Task: estimate the r2SCAN result for an O atom (neighbours In at 2.07 Å (which has 5 O), In at 2.13 Å (6 O), In at 2.18 Å (6 O); 2.93 Å from the defect) at an O vacancy (charge +1; the missing O was bonded to 3 In and 1 Ga; nearest metals Ga at 1.8 Å, In at 2.3 Å, In at 2.5 Å, In at 2.7 Å and Ga at 3.3 Å) in low-density a-InGaZnO4 model with ρ = 5.53 g·cm⁻³ (remark: a learned potential made the glass; this form is never the stable one in HSE06).
Answer: s contribution to the local spin moment in the PAW sphere 0.007 electrons and on-site p spin magnetisation within the PAW radius 0.052 electrons